Calculated properties

When AlGaIn₂As₄ (P4̄2m) is calculated with r2SCAN+rVV10, the calculated Eg (direct) is 0.774 eV.
We ran r2SCAN+rVV10 on InScN₂ (R3m) (under 2.5 GPa pressure) and found that its calculated Eg (direct) is 1.717 eV.